Computed values

crystal  case  theory  remark  core-level C 1s binding-energy shift (relative to C bonded to H and 2 C in gaseous pyrrole) [eV]  initial-state part of the C 1s shift (relative to C bonded to H and 2 C in gaseous pyrrole) [eV]  final-state (screening) part of the C 1s shift (relative to C bonded to H and 2 C in gaseous pyrrole) [eV]
dehydrated a-SiO2 (strained, exposed Si sites, 1.4 free OH nm⁻²)  C atom (bonded to H and 2 C; C-C 1.37 to 1.41 Å) of intact adsorbed pyrrole, at a coverage of 0.69/nm²  r²SCAN ΔSCF on r²SCAN+rVV10 geometries  not checked against measurements; one small patch, and a learned potential made the glass; the surface is metastable, as it has a lower form  1.51  2.36  -0.85